r2SCAN meta-GGA predicts that diffusion of B along a Σ9 (221)[11̄0] symmetrical tilt grain boundary in body-centred cubic W (remark: this method missed its lab check) has an Em of interstitial B along [11̄0] of 1.23 eV and an Em of interstitial B along [114̄] of 2.42 eV.